Computed values

Q: What does LAK on r²SCAN geometries give for an O atom (bonded to 3 In and 1 Ga; 3.40 Å from the defect) at interstitial H (charge +1; as a hydroxyl; nearest metals Ga at 2.3 Å, In at 2.5 Å, Ga at 2.7 Å, Ga at 2.8 Å and In at 3.1 Å) in In-Ga-O in the amorphous phase (In:Ga at. ratio 1:2) (remark: such values missed their lab check; a learned potential made the glass)?
A: The ¹⁷O QCC (C_Q) is 1.30 MHz.

Task: estimate the HSE06 ΔSCF on r²SCAN+rVV10 geometries result for a C atom (in C3H7Cl2Si; bonded to 2 H and 2 C) of the adsorbed product of the step O-H* + Si(nPr)Cl3 → O-Si(nPr)Cl2* + HCl on α-cristobalite SiO2(101) slab with single (Q3) silanols at a coverage of 4.9 nm⁻² (coverage 0.61 per nm²) (remark: its lab check passed, but had no case like this; the product may have lower forms).
Answer: C 1s XPS peak position on a binding-energy scale zeroed at the adsorbate-free surface's vacuum level and calibrated with one measured line 290.44 eV

Q: What does rev-vdW-DF2 give for F2 adsorbed on TiN(111) with a full monolayer of NH at the next N lattice sites (coverage 1.08 per nm², reacted: split into 2 × F (on Ti), 1 F-F bond opened) (remark: an idealized termination)?
A: The shortest bond length between an F atom of the adsorbate and an Ti atom of the surface is 1.84 angstrom.

Q: What does B3LYP-D4/C-PCM with no outer waters give for the [Zn(C5H8NO2)(H2O)4]⁺ cation in water (octahedral, singlet, ligand bound by 1 amine N and 1 carboxyl O; ligand, in any protonation state: L-prolinate)?
A: The r(O–H) for the most positive H is 0.971 angstrom, the ZPVE is 607.8 kJ/mol and the zinc coordination number (CN) is 6.

Q: What does r²SCAN+rVV10 give for atomic Cl adsorbed on bare anatase TiO2(101) (coverage 0.86 per nm²)?
A: The E_def(surface) is 0.24 eV, the interaction energy of the deformed adsorbate and surface is -0.94 eV, the nonlocal correlation contribution to the adsorption energy (dispersion) is -0.14 eV, the change in vibrational zero-point energy (ZPE) due to adsorption is 0.03 eV and the highest adsorbate harmonic frequency is 193 cm-1.

Task: estimate the r2SCAN meta-GGA result for Mo_Be in alpha-beryllium oxide.
Answer: Bader charge on Mo for defect charge state q = +4 2.81 e, Bader charge on Mo for defect charge state q = +3 2.54 e, Bader charge on Mo for defect charge state q = +2 2.20 e, Bader charge on Mo for defect charge state q = -1 0.84 e, Bader charge on Mo for defect charge state q = -2 0.23 e and Bader charge on Mo for defect charge state q = -3 -0.55 e

Q: What does r²SCAN with a full core hole give for the O atom (of those within 4 Å) whose 1s level changes most at an O vacancy (charge 0) in a-InGaZnO (In:Ga:Zn = 5:1:6) (remark: such values missed their lab check; a learned potential made the glass; some sites may ionize in a larger cell; some sites include a lasting rearrangement of the glass)?
A: The defect-induced shift of the O K-edge XANES centroid for the same atom (mean of 15 sites) is 0.01 eV, the shift of the intensity-weighted mean energy of the oxygen K-edge absorption from the same atom's defect-free value, minimum over 15 sites is -0.40 eV, the first-moment (centroid) shift ΔE of the O K-edge absorption versus the same atom in the defect-free host, highest of 15 sites is 0.27 eV and the O K-edge XAS centroid shift std. dev. (1σ, 15 sites) is 0.18 eV.

Q: What does LAK + Landauer transport give for the Σ3 (111)[1-10] symmetric tilt grain boundary in fluorite NiSi2 (remark: the same calculation in r2SCAN missed its lab check on pure metals' clean boundaries)?
A: The areal resistance is 5.23 fΩ m², the ⟨R⟩, average electron reflection probability is 74.2 % and the specific Landauer conductance (per unit area) is 0.1420 ×10¹⁵ S/m².

Task: estimate the r²SCAN+rVV10//rev-vdW-DF2 result for the reaction Rh(acac)(cod)* → Rh(acac)* + cod* on Rh(211) precovered with 11.2 H per nm² (1.78 nm² cell, acac: acetylacetonate, cod: 1,5-cyclooctadiene) (remark: the same calculation in rev-vdW-DF2 missed its lab check on clean surfaces' barriers; a lower path may have been missed; only an estimate, as no saddle converged; the slab's lower magnetic state isn't used).
Answer: activation energy from the adsorbed reactant 0.91 eV and TS energy vs. gas-phase reactant -1.81 eV

Task: estimate the scalar-relativistic LDA result for an isolated neutral Ca–Pb atom pair (lowest electronic state found, classical scattering by the repulsive part of the potential, by centre-of-mass energy) (remark: not checked against measurements).
Answer: diffusion cross-section Q⁽¹⁾ at E = 100 eV 4.96 Å², diffusion cross-section Q⁽¹⁾ at E = 300 eV 3.01 Å², diffusion cross-section Q⁽¹⁾ at E = 1000 eV 1.61 Å² and diffusion cross-section Q⁽¹⁾ at E = 3000 eV 0.837 Å²

Q: What does r2SCAN meta-GGA give for Sn-doped InAs (F-43m, 6.6×10²⁰ cm⁻³, 3.7% of In sites substituted) (periodic array of neutral dopants, at the undoped r2SCAN+rVV10 lattice) (remark: not checked against measurements; rough, as the carriers share unlike valleys)?
A: The average linear lattice strain if the cell were allowed to relax is 0.209 %, the ratio of linear lattice strain to dopant concentration, ε/N is 3.17 Å³ and the calculated band gap change due to dopant-induced lattice strain alone is -0.034 eV.

Q: What does ωB97M-V//ωB97X-D3(BJ) give for the gas-phase dissociative ionization e⁻ + InMe(vinyl) → InMe + C2H3⁺ + 2 e⁻ (remark: not checked against measurements)?
A: The thermochemical reaction threshold ΔE(0 K) is 9.91 eV.

Q: What does HSE06 hybrid DFT give for the Mg_In–V_In pair in bixbyite indium oxide (Ia-3) (charge -1, spin 1/2, on the In site with 6 O at a mean 2.18 Å and the In site with 6 O at a mean 2.19 Å, about C1 symmetry, nucleus: In with 6 O at 2.09 to 2.49 Å, 3.33 Å from the atom with the most spin)?
A: The C_Q(¹¹⁵In) is 312 MHz, the η_Q is 0.28, the net unpaired spin inside the atomic Voronoi polyhedron is -0.001 electrons, the s-orbital spin population in the atom's PAW sphere is -0.001 electrons, the N_p↑ − N_p↓ in the atom's PAW sphere is -0.001 electrons and the N_d↑ − N_d↓ in the atom's PAW sphere is 0.001 electrons.

Task: estimate the a mean-field microkinetic model on optB88-vdW//rev-vdW-DF2 (worse than guessing on published processes) result for thermal ALD of Ru on Ru(10-15) from Ru(C6H6)(chd), then O3, then H2 (doses: 10 Pa for 2 s then 100 Pa for 10 s then 100 Pa for 10 s, with 5 s purges, chd: 1,3-cyclohexadiene) (remark: this model missed its lab check; every site acts as a step edge in the model; the precursor already loosens a ligand as it lands; the model has no sink for the precursor's carbon, so any that stays limits growth; self-limited growth; growth that counts as self-limited may still rise with the dose).
Answer: net Ru GPC at 300 °C 14 atoms/nm² and net Ru GPC at 400 °C 29 atoms/nm²

Task: estimate the LAK on r²SCAN geometries result for an O atom (bonded to 1 In and 2 Ga; to 1 In and 3 Ga without the defect; 2.73 Å from the defect) at an O vacancy holding one H (charge +1; as H on metal; the missing O was bonded to 3 Ga; nearest metals Ga at 1.8 Å, Ga at 2.3 Å, Ga at 2.8 Å, Ga at 3.0 Å and Ga at 3.1 Å) in a-InGaZnO (In:Ga:Zn = 1:4:1) (remark: such values missed their lab check; a learned potential made the glass).
Answer: ¹⁷O QCC (C_Q) 2.49 MHz

Q: What does PBE0-D3(BJ) give for gaseous ZrBr4?
A: The central-atom-to-ligand Zr-Br distance is 2.463 angstrom, the IAO charge on the central Zr is 1.09 e and the central-atom Zr charge from Bader charge analysis is 2.21 e.

Task: estimate the detailed balance with unit sticking on optB88-vdW//rev-vdW-DF2 result for Zr(N(CH3)2)4 adsorbed on Si-terminated ZrSi2(021) (axes c < a < b) (remark: the same calculation in rev-vdW-DF2 missed its lab check on binding energies).
Answer: common logarithm of the desorption rate coefficient k_des in s⁻¹ at 200 °C -0.3, common logarithm of the desorption rate coefficient k_des in s⁻¹ at 300 °C 3.8 and common logarithm of the desorption rate coefficient k_des in s⁻¹ at 400 °C 6.7

Q: What does PBEsol + Boltzmann transport give for RuSi(110) surface (CsCl prototype) with one carbon adatom per simulation cell (96 Å² surface cell) (remark: the same calculation in r2SCAN missed its lab check on pure metals; a wider cell would probably scatter more)?
A: The diffuse scattering fraction 1 - p (0 for specular scattering) is 0.321, the thickness-normalized surface resistivity contribution, Δρ·t per surface, thick film, current-direction average is 9.98 μΩ cm nm, the one surface's contribution to (ρ − ρ_0)d in a thick film with current along [001] is 8.05 μΩ cm nm, the one surface's contribution to (ρ − ρ_0)d in a thick film with current along [1-10] is 11.90 μΩ cm nm, the effective diffuse-scattering area per defect is 6.2 Å² and the increase in ρt over the clean surface, normalized to 1 defect per nm² is 1.94 μΩ cm nm.

Q: What does r2SCAN meta-GGA give for the a fault with a vector of about [0.44 -0.38 0.5], which began as the Al-rich antiphase boundary on (2 1 0) with displacement vector 1/2[1 -1 1] in CsCl-type OsAl (remark: it slid to another displacement vector as it relaxed)?
A: The excess volume per area (against the perfect crystal with as many atoms) is 0.04 Å, the minimum Al-Al distance is 2.63 angstrom, the closest Al-Os approach is 2.51 angstrom and the minimum Os-Os distance is 2.62 angstrom.

Task: estimate the r2SCAN meta-GGA result for a Ga atom (bonded to 4 O; to 5 O without the defect; 3.79 Å from the defect) at an O vacancy holding one H (charge +1; as H on metal; the missing O was bonded to 2 Ga and 1 Zn; nearest metals Ga at 2.0 Å, Ga at 2.0 Å, Zn at 2.9 Å, Ga at 3.2 Å and Ga at 3.3 Å) in amorphous In-Ga-Zn oxide (In:Ga:Zn = 1:3:2) (remark: not checked against measurements; a learned potential made the glass; without the cell's charged background, about 0.2 eV higher per unit of positive charge; with the core hole its sign may differ).
Answer: initial-state ΔBE(Ga 1s) vs. the Ga mean in the defect-free film -0.07 eV and initial-state ΔBE(Ga 1s) vs. the same atom without the defect 0.12 eV

Task: estimate the r²SCAN+rVV10 result for the reaction C3H9OSi* + H2O → C3H10OSi + OH* at a full inhibitor layer of (dimethylamino)trimethylsilane (bound by SiMe3(NMe2) + H* → SiC3H9* + C2H7N; 2.7 per nm²) on a-Al2O3 (7.2 OH/nm²) (1.11 nm² cell) (remark: one patch of a glass that a learned potential made; other bonds change too; the slab has a lower form).
Answer: d_TS(H–O) of the bond formed in the reaction 1.14 angstrom, d_TS(O–Al) of the bond formed in the reaction 1.86 angstrom, d_TS(O–H) of the bond cleaved in the reaction 1.29 angstrom, d_TS(O–Al) of the bond cleaved in the reaction 1.96 angstrom, lower bound on the magnitude of the imaginary vibrational frequency at the transition state 551 cm-1 and zero-point energy difference between the transition state and the separated reactants 0.03 eV

Task: estimate the B2GP-PLYP-D3(BJ)//ωB97X-D3(BJ) result for the electron-attachment-induced cleavage of vapor-phase TaO(OH)3 into neutral Ta(OH)3 and the atomic oxygen anion (remark: not checked against measurements).
Answer: thermochemical reaction threshold ΔE(0 K) 6.79 eV

Task: estimate the r²SCAN with HSE06 band edges result for As_Si in alpha-silicon nitride (P31c) (on the 6c site with 4 N neighbours at a mean 1.74 Å) (remark: this method missed its lab check on levels).
Answer: 0–0 transition energy for electron capture starting from charge state 0 3.15 eV, lattice relaxation energy for electron capture by the 0 charge state 2.04 eV, mean energy of the phonons coupled to electron capture by a center of charge 0 62 meV, classical nonradiative multiphonon (NMP) barrier for electron capture in charge state 0 0.15 eV and photoluminescence linewidth at 300 K for recombination of a conduction-band electron with the defect in charge state 0 0.92 eV

Q: What does r²SCAN with semicore states give for an O atom (bonded to 1 In and 3 Zn at 1.95 to 2.12 Å) in a-InGaZnO (In:Ga:Zn = 1:1:2) (defect-free, quenched sample 3) (remark: such values missed their lab check; a learned potential made the glass)?
A: The ¹⁷O QCC (C_Q) is 1.17 MHz.